DFT results

Crystal & Case & Method & Remark & Result \\
\hline
glassy Zr$_{2}$Al$_{2}$O$_{7}$ & reaction Al-O + HF → Al-F + H-O of one molecule with one Al-O bond, at one 1.84 Å bond picked for a low transition state, with the attacked Al bonded to 5 O, and the leaving O to 2 Al and 1 Zr at angles of 99° and 106° to the bond, in the product & r2SCAN+rVV10 & a learned potential made the glass; other bonds change too; the molecule falls apart with no barrier; the attacked bond doesn't fully break & d(Al–O) between the attacked and leaving atoms 1.95 Å; d(Al–F) between the attacked atom and the F from the molecule 2.02 Å; distance between the F of the molecule and the transferred H 3.35 Å; internuclear distance r from the migrating H to the leaving-group O 0.98 Å \\
amorphous Al2O3 & reaction Al-O + H2O → Al-OH + H-O of one molecule with one Al-O bond, at one 1.78 Å bond picked as typical, with the attacked Al bonded to 5 O, and the leaving O to 3 Al at angles of 129° and 136° to the bond, at the transition state & r2SCAN+rVV10 & a learned potential made the glass; other bonds change too; the attacked bond doesn't fully break; a higher saddle may lie on the way & d(Al–O) between the attacked and leaving atoms 2.13 Å; d(Al–O) between the attacked atom and the O from the molecule 2.08 Å; distance between the O of the molecule and the transferred H 1.21 Å; internuclear distance r from the migrating H to the leaving-group O 1.12 Å \\
glassy HfAl$_{2}$O$_{5}$ & reaction Al-O + H2O → Al-OH + H-O of one molecule with one Al-O bond, at one 1.71 Å bond picked for a low transition state, with the attacked Al bonded to 4 O, and the leaving O to 2 Al and 1 Hf at angles of 123° and 128° to the bond, with the molecule beside it, before it reacts & r2SCAN+rVV10 & a learned potential made the glass; other bonds change too & d(Al–O) between the attacked and leaving atoms 1.73 Å; d(Al–O) between the attacked atom and the O from the molecule 2.37 Å; distance between the O of the molecule and the transferred H 1.02 Å; internuclear distance r from the migrating H to the leaving-group O 2.73 Å \\